Simulation summary

| Crystal | Symmetry | Case | Method | Remark | Result |
|---|---|---|---|---|---|
| Ni2GeO4 | I4_1/amd | Si-on-Ge substitution (SiGe), 1 in 4 | r2SCAN meta-GGA | - | cell parameter a 5.785 Å; unit-cell parameter c 8.184 Å; mean distance between the dopant and its 4 nearest neighbours 1.663 Å; ΔV_atom/V_atom -1.617 % |
| La4PoTe3 | Pm-3m | - | DFT (PBEsol) | - | V/N 33 Å3/atom |
| CsTlCu2Cl4 | I222 | (100) surface, 14.7 Å film | r2SCAN+D3(BJ)-ATM | - | electron affinity (EA) 2.7 eV |
| RhCoAl2 | Fm-3m | - | DFT (PBEsol) | - | formation energy per atom -0.8 eV atom⁻¹ |
| CaZnPtGe2 | I-4m2 | Sc-on-Ca substitution (ScCa), 1 in 5 | r2SCAN meta-GGA | - | electronic density of states near the Fermi level (within about 0.4 eV) 0.278 states/eV per atom |
| Ca2Ni3AgSb4 | P-4m2 | neutral Sb vacancy (site 2 of 3), 30-atom cell | r2SCAN meta-GGA | - | electronic density of states near the Fermi level (within about 0.4 eV) 0.517 states/eV per atom |
| InGaAl2O6 (001) surface | C2/c | 10.4 Å film | r2SCAN+D3(BJ) | - | electron affinity (EA) 4.9 eV |
| L12 TiPd3 | Pm-3m | - | MS0 | doubtful: the average over energy may be far from the value at the Fermi level itself, and can even change the other way | electronic density of states near the Fermi level (within about 0.4 eV) 0.629 states/eV per atom |
| In3Al2BAs6 | Cm | - | PET-OMAD-S (machine-learned potential) | - | shear modulus (VRH average) 31.50 GPa; modulus of elasticity (Hill average) 81.16 GPa; Γ-point frequency of the computational cell's topmost phonon branch 554.9 1/cm; Poisson's ratio νH in the Hill approximation 0.288; Vickers hardness HV from an empirical formula 4.756 GPa; speed of sound (longitudinal, polycrystalline) 4.594 km/s |
| CsKLi2Cd2O4 | Cm | - | r2SCAN meta-GGA | - | B0 51 GPa |
| Sn8Si7C | P1 | neutral vacant Si site (VSi) (site 3 of 7), 32-atom cell, from the pure elements | PET-OMat-S (machine-learned potential) | - | ΔEf 0.0 eV |
| Hf5MnSb2 | I4/mcm | (101) surface, 4.9 Å film | r2SCAN meta-GGA | - | work function φ 4.1 eV |
| InGa7P8 | I-4m2 | As substituting for P (next to 4 Ga), 1 in 16 | evGW0@r2SCAN | - | calculated widest gap in the density of states around EF 1.885 eV; calculated E_gap (HOMO-LUMO) 1.885 eV |
| BSe | - | neutral vacant Se site (VSe) in a sheet, 36-atom cell, B-rich | HSE06 hybrid DFT | doubtful: it includes the strain energy of another functional's geometry | ΔEf 4.1 eV |
| Cs2RhF4Cl2 | I4/mmm | - | MS1 | - | largest atomic spin magnetic moment 0.757 μB |
| Ba2AgAuSb2 | P-6m2 | Sn-on-Sb substitution (SnSb) (next to 3 Ag), 1 in 8 | DFT (PBEsol) | - | ΔE_sub 0.9 eV |